{"compound": "manganese(II) carbodiimide", "space_group": "Pnnm, No. 58", "method": "r2SCAN", "energy of the lowest non-ferromagnetic order relative to the ferromagnetic state [meV per magnetic atom]": -71}
{"compound": "BaFe2N2", "space_group": "I4/mmm, No. 139", "method": "r2SCAN", "energy of the lowest non-ferromagnetic order relative to the ferromagnetic state [meV per magnetic atom]": -390}
{"compound": "VTcBr2Cl4", "space_group": "C2, No. 5", "method": "r2SCAN+U+rVV10", "energy of the lowest non-ferromagnetic order relative to the ferromagnetic state [meV per magnetic atom]": -59}
{"compound": "MnPdSb", "space_group": "P4/nmm, No. 129", "method": "r2SCAN", "energy of the lowest non-ferromagnetic order relative to the ferromagnetic state [meV per magnetic atom]": 51}
{"compound": "Li7Mn5As6", "space_group": "C222", "method": "r2SCAN", "energy of the lowest non-ferromagnetic order relative to the ferromagnetic state [meV per magnetic atom]": -207}
{"compound": "GaAl2CrO6", "space_group": "R3, No. 146", "method": "r2SCAN+U", "energy of the lowest non-ferromagnetic order relative to the ferromagnetic state [meV per magnetic atom]": -70.5}
{"compound": "K2CoAs2", "space_group": "Cmcm, No. 63", "method": "r2SCAN+rVV10", "remark": "the magnetic order is undecided", "energy of the lowest non-ferromagnetic order relative to the ferromagnetic state [meV per magnetic atom]": -0.3}
{"compound": "CeNiCu", "space_group": "Pnma, No. 62", "method": "r2SCAN", "energy of the lowest non-ferromagnetic order relative to the ferromagnetic state [meV per magnetic atom]": 5.9}
{"compound": "NaFe(TeO3)2", "space_group": "P21/c", "method": "r2SCAN", "energy of the lowest non-ferromagnetic order relative to the ferromagnetic state [meV per magnetic atom]": -11}
{"compound": "Cs2Mn7As4Te2", "space_group": "Pmm2, No. 25", "method": "r2SCAN+rVV10", "energy of the lowest non-ferromagnetic order relative to the ferromagnetic state [meV per magnetic atom]": -351}
{"compound": "Ca2Fe3O8", "space_group": "P-1", "method": "r2SCAN", "energy of the lowest non-ferromagnetic order relative to the ferromagnetic state [meV per magnetic atom]": -165}
{"compound": "Fe7O9F3", "space_group": "P1, No. 1", "method": "r2SCAN+U", "energy of the lowest non-ferromagnetic order relative to the ferromagnetic state [meV per magnetic atom]": -241}
{"compound": "Ba4MnO5", "space_group": "P-1", "method": "r2SCAN+U", "energy of the lowest non-ferromagnetic order relative to the ferromagnetic state [meV per magnetic atom]": -105}
{"compound": "KFeCuAs2", "space_group": "I-4m2, No. 119", "method": "r2SCAN", "energy of the lowest non-ferromagnetic order relative to the ferromagnetic state [meV per magnetic atom]": -218}
{"compound": "MgPuO2(OH)4·2H2O", "space_group": "P1, No. 1", "method": "r2SCAN+rVV10", "remark": "the magnetic order is undecided", "energy of the lowest non-ferromagnetic order relative to the ferromagnetic state [meV per magnetic atom]": 0.0}
{"compound": "LiCoSeCl", "space_group": "P4/nmm", "method": "r2SCAN+rVV10", "energy of the lowest non-ferromagnetic order relative to the ferromagnetic state [meV per magnetic atom]": -27}
{"compound": "FeF4", "space_group": "P21212", "method": "r2SCAN+U", "energy of the lowest non-ferromagnetic order relative to the ferromagnetic state [meV per magnetic atom]": -4}
{"compound": "ScMnCo4", "space_group": "F-43m, No. 216", "method": "r2SCAN", "energy of the lowest non-ferromagnetic order relative to the ferromagnetic state [meV per magnetic atom]": 121}
{"compound": "MnFeCo2", "space_group": "Fm-3m, No. 225", "method": "r2SCAN", "energy of the lowest non-ferromagnetic order relative to the ferromagnetic state [meV per magnetic atom]": 260}
{"compound": "Y2Fe2Co9Ni6", "space_group": "R-3m, No. 166", "method": "r2SCAN", "energy of the lowest non-ferromagnetic order relative to the ferromagnetic state [meV per magnetic atom]": 128}
{"compound": "UPtAs", "space_group": "P-3m1, No. 164", "method": "r2SCAN", "energy of the lowest non-ferromagnetic order relative to the ferromagnetic state [meV per magnetic atom]": -15}
{"compound": "NaUOsO6", "space_group": "P21, No. 4", "method": "r2SCAN", "energy of the lowest non-ferromagnetic order relative to the ferromagnetic state [meV per magnetic atom]": -90}
{"compound": "ZrMoBr2Cl6", "space_group": "P2, No. 3", "method": "r2SCAN+U+rVV10", "energy of the lowest non-ferromagnetic order relative to the ferromagnetic state [meV per magnetic atom]": -1}
{"compound": "LiTi2Cl6", "space_group": "P-1, No. 2", "method": "r2SCAN+U+rVV10", "energy of the lowest non-ferromagnetic order relative to the ferromagnetic state [meV per magnetic atom]": 2}
{"compound": "molybdenum(IV) fluoride", "space_group": "Cmmm, No. 65", "method": "r2SCAN+U", "energy of the lowest non-ferromagnetic order relative to the ferromagnetic state [meV per magnetic atom]": -29}
{"compound": "Mn2Fe3Ti3O12", "space_group": "P1, No. 1", "method": "r2SCAN+U", "energy of the lowest non-ferromagnetic order relative to the ferromagnetic state [meV per magnetic atom]": -82}
{"compound": "Bi2VO5", "space_group": "I4mm", "method": "r2SCAN+rVV10", "energy of the lowest non-ferromagnetic order relative to the ferromagnetic state [meV per magnetic atom]": -31}
{"compound": "CoRuP", "space_group": "Pnma, No. 62", "method": "r2SCAN+rVV10", "energy of the lowest non-ferromagnetic order relative to the ferromagnetic state [meV per magnetic atom]": 50}
{"compound": "Li4ZnIrO6", "space_group": "C2, No. 5", "method": "r2SCAN", "energy of the lowest non-ferromagnetic order relative to the ferromagnetic state [meV per magnetic atom]": -50}
{"compound": "Cs2Co2O5", "space_group": "C2/m", "method": "r2SCAN+U", "energy of the lowest non-ferromagnetic order relative to the ferromagnetic state [meV per magnetic atom]": -466}
{"compound": "Sr2CrO3", "space_group": "Imm2", "method": "r2SCAN+U", "energy of the lowest non-ferromagnetic order relative to the ferromagnetic state [meV per magnetic atom]": -232}
{"compound": "Lu6VSb2", "space_group": "P-62m", "method": "r2SCAN", "energy of the lowest non-ferromagnetic order relative to the ferromagnetic state [meV per magnetic atom]": 77}